With PBEsol, we obtain for Ga₃BNSb₃ (space group Amm2) (fixed Ga₃BNAs₃ cell) a lowest zone-center optical phonon frequency (negative if imaginary) of -56.15 cm⁻¹.
Calculations on NbVB₈ (niobium vanadium boride) (space group C2/m) with GAM yield a heat of formation of -0.13 eV/atom.